ωB97X-D3(BJ) predicts that gaseous V(NH2)3 (name: triamidovanadium) has a distance from the V centre to the nearest ligand N atom of 1.865 angstrom, a longest V(center)–N(ligand) distance of 1.876 angstrom, a min ∠N-V-N of 116 ° and a max. bond angle N-V-N of 123 °.